corundum-type Ti₂O₃ [R3̄c, rhombohedral], silicon incorporated on the oxygen sublattice, 1/24 substitution / r2SCAN (remark: doubtful: the average over energy may be far from the value at the Fermi level itself, and can even change the other way) / DOS near E_F (about ±0.4 eV): 0.471 states/eV per atom
Ca₂SnBi₄ [I4/mmm, tetragonal] / SOGGA / DOS near E_F (about ±0.4 eV): 0.483 states/eV per atom
Sc₆P₂S₃O [P1̄, triclinic] / r2SCAN+D3(BJ)-ATM / DOS near E_F (about ±0.4 eV): 0.382 states/eV per atom
Ba₃Mg₄Zn₄ [I4̄2m, tetragonal], strontium incorporated on the barium sublattice, 1/9 substitution / r2SCAN / DOS near E_F (about ±0.4 eV): 0.764 states/eV per atom
TaMo2ReSe8 [Pmm2], neutral Mo vacancy (site 1 of 2), 24-atom cell / MS-B86bl / DOS near E_F (about ±0.4 eV): 0.414 states/eV per atom / near-E_F spin polarization: 4.84 % / largest local spin magnetic moment μ_spin: 0.097 μB
USi₃ [Pm3̄m, cubic], hafnium incorporated on the uranium sublattice, x_Hf = 25% / mBEEF / DOS near E_F (about ±0.4 eV): 0.670 states/eV per atom
W₄Ir₅Zn [P4/mmm, tetragonal] / PBEsol / DOS near E_F (about ±0.4 eV): 0.473 states/eV per atom
CrPdAu₂ [P4/mmm, tetragonal], neutral antisite palladium on the chromium sublattice, supercell size: 32 atoms / r2SCAN+rVV10 / DOS near E_F (about ±0.4 eV): 0.648 states/eV per atom / near-E_F spin polarization: 61.39 % / net spin magnetisation per cell: 29.44 μB / largest local spin magnetic moment μ_spin: 3.895 μB
TiMo₃S₇Se [Pm, monoclinic], arsenic incorporated on the sulfur sublattice (site 6 of 7), 1/28 substitution / rVV10 / DOS near E_F (about ±0.4 eV): 0.351 states/eV per atom
CaYPt₄Sn₂ [P6̄m2, hexagonal], neutral platinum vacancy defect (next to 1 Ca, 4 Pt, 3 Sn and 3 Y), supercell size: 32 atoms / PBEsol / DOS near E_F (about ±0.4 eV): 0.501 states/eV per atom
La₂NiCuSi₄ [C2, monoclinic] / r2SCAN / DOS near E_F (about ±0.4 eV): 0.298 states/eV per atom
CaCo₂SiP [I4mm, tetragonal], neutral silicon vacancy defect, supercell size: 25 atoms / r2SCAN / DOS near E_F (about ±0.4 eV): 0.519 states/eV per atom
Pt2CuAl2 [P4/mbm], Ir substituting for Pt, 1 in 12 / SOGGA / DOS near E_F (about ±0.4 eV): 0.242 states/eV per atom
Co₄Pd₈Ni₃Pt [R3m, rhombohedral] / PBEsol / DOS near E_F (about ±0.4 eV): 1.213 states/eV per atom / near-E_F spin polarization: -48.35 % / largest local spin magnetic moment μ_spin: 1.919 μB
Pd₄Ni₅ [I4/mmm, tetragonal] / r2SCAN / DOS near E_F (about ±0.4 eV): 1.078 states/eV per atom / near-E_F spin polarization: -74.68 % / largest local spin magnetic moment μ_spin: 0.956 μB
Hf2Zr2Al3 [Cmmm], neutral Al vacancy, 28-atom cell / PBEsol / DOS near E_F (about ±0.4 eV): 0.656 states/eV per atom